Calculated properties

Ti2InB2 in Cmmm, No. 65
functional: DFT-r2SCAN
free-carrier plasma frequency: 3.67 eV
rms Fermi velocity ⟨v_F²⟩^(1/2): 4.06 ×10⁵ m/s
interconnect figure of merit ρλ: 16.2 ×10⁻¹⁶ Ω m²
smallest principal plasma frequency: 2.88 eV
ω_p,max: 4.55 eV
product of resistivity and electron mean free path along the most favourable axis: 10.9 ×10⁻¹⁶ Ω m²